First-principles data

We ran optB88-vdW//rev-vdW-DF2 on the NH(a) → H(a) + N(a) dissociation step on the Al/Ni-terminated NiAl(110) facet (remark: the same calculation in rev-vdW-DF2 missed its lab check) and found that its activation barrier from the adsorbed reactant is 1.82 eV. When an interstitial N atom (N(i)) in Al8Mo3 [C2/m, No. 12] (β = 101°) is calculated with LAK + defect scattering theory (remark: not checked against measurements; only the initial slope, as a whole at.% may add far less; may not be converged with the cell's size), the residual resistivity in the dilute limit (averaged over directions) is 6750 μΩ cm per at.%.